At the ωB97X-D3(BJ) level, gaseous Pt(MeCp)⁺ (singlet, cation of: (methylcyclopentadienyl)platinum) shows a shortest center-to-ligand Pt-C distance of 2.053 Å and a maximum Pt–C distance (central atom to ligand) of 2.772 Å.

According to ωB97X-D3(BJ), gaseous Pt(CO)2(NH3)⁻ (doublet, in loosely held pieces, anion of: amminedicarbonylplatinum) has a shortest platinum–carbon distance of 1.884 Å and an interatomic distance d(Pt-N) of 3.596 Å.

According to ωB97X-D3(BJ), gaseous Pt(MeCp)Me3 (name: trimethyl(methylcyclopentadienyl)platinum) has a shortest center-to-ligand Pt-C distance of 2.049 Å, a maximum Pt–C distance (central atom to ligand) of 2.328 Å, a ∠C–Pt–C of 86 degrees, a smallest C-Pt-MeCp angle of 127 degrees and a largest C-Pt-MeCp angle of 129 degrees.

According to ωB97X-D3(BJ), gaseous Pt(MeCp)Me3⁺ (doublet, cation of: trimethyl(methylcyclopentadienyl)platinum) has a shortest center-to-ligand Pt-C distance of 2.036 Å, a maximum Pt–C distance (central atom to ligand) of 2.382 Å, a minimum bond angle θ(C–Pt–C) of 83 degrees, a max. bond angle C-Pt-C of 91 degrees, a smallest C-Pt-MeCp angle of 118 degrees and a largest C-Pt-MeCp angle of 132 degrees.

At the ωB97X-D3(BJ) level, gaseous PtMe3(OH)⁺ (doublet, rearranged, cation of: hydroxotrimethylplatinum) shows a shortest platinum–carbon distance of 2.025 Å and an interatomic distance d(Pt-O) of 1.847 Å.

At the ωB97X-D3(BJ) level, gaseous Pt(CO)3(PH3)⁻ (doublet, in loosely held pieces, anion of: tricarbonyl(phosphine)platinum) shows a shortest platinum–carbon distance of 1.908 Å and an interatomic distance d(Pt-P) of 4.243 Å.

At the PBE0-D3(BJ) level, gaseous Pt(vtms)(CO)3 (vtms: vinyltrimethylsilane) shows a shortest Pt-C bond in the coordination sphere of the central atom of 1.921 Å, a longest Pt–C distance from central atom to ligand of 2.342 Å, a partial charge on the central Pt from IAO population analysis of 0.82 e and an atoms-in-molecules (AIM) charge of the central Pt atom of 0.30 e.

According to ωB97X-D3(BJ), gaseous Pt(allyl)2⁺ (doublet, cation of: bis(allyl)platinum) has a shortest center-to-ligand Pt-C distance of 2.129 Å, a maximum Pt–C distance (central atom to ligand) of 2.184 Å and an allyl-Pt-allyl angle of 160 degrees.

According to ωB97X-D3(BJ), gaseous Pt(MeCp)Me2⁺ (singlet, cation of: dimethyl(methylcyclopentadienyl)platinum) has a shortest center-to-ligand Pt-C distance of 2.031 Å, a maximum Pt–C distance (central atom to ligand) of 2.328 Å, a ∠C–Pt–C of 86 degrees, a smallest C-Pt-MeCp angle of 134 degrees and a largest C-Pt-MeCp angle of 135 degrees.